| compound | symmetry | functional | work function [eV] |
|---|---|---|---|
| YMoC2(001) surface | Pnma, #62 | r²SCAN | 4.43 |
| Mg2PdAg(110) surface | P4/mmm, #123 | r²SCAN | 4.05 |
| YScAl(041) surface | Cmcm, #63 | r2SCAN+rVV10 | 3.45 |
| TiVRe2(331) surface | Fm-3m, #225 | r²SCAN | 4.36 |